DFT results

Mg2Rh3Te (P-3m1), (11-20) surface, ending in Mg2Rh3Te over Mg2Rh3Te; r2SCAN meta-GGA; isotropic part of the surface stress tensor (positive for tension) 2.8 N/m
LiI, neutral I vacancy, rock-salt, charge 0, unpaired electrons: 1; HSE06 hybrid DFT (remark: this method missed its lab check); formation energy referenced to half an isolated I2 molecule 3.77 eV
CoNd2BaO5 (Immm), (013) surface, O termination above O and Nd, from the bulk band edges; r2SCAN+U (remark: 4f levels left out); VBM depth below vacuum 3.98 eV
HfS3 (hafnium trisulfide) (Cmcm), F_S, 4c position, (x, y, z) = (0, 0.72, 0.25), growth chemical potentials minimizing the defect's E_form; r2SCAN+rVV10 with HSE06 band edges; charge-state +1 formation energy (E_F at the VB maximum) 0.42 eV; charge-state 0 formation energy (E_F at the VB maximum) 1.93 eV; charge-state -1 formation energy (E_F at the VB maximum) 2.89 eV
Zn2CdMg2Te5 (I-4m2), (100) surface, Zn2CdMg2Te5 termination above Zn2CdMg2Te5, from the bulk band edges; HSE06 hybrid DFT; VBM depth below vacuum 5.88 eV
Ni5Pt3 (Cmmm), (110) surface, ending in half a plane of Ni over NiPt; r2SCAN meta-GGA; out-of-plane displacement of outer nickel atoms (positive away from the slab centre) -0.19 Å
IrLa8Se4S3 (R-3m), (0001) surface, 4 Se termination above 4 La; r2SCAN+rVV10; electron work function 5.72 eV
Sc3Te4 (C2/m); r2SCAN+rVV10; net magnetic moment μ 0.00 μB per atom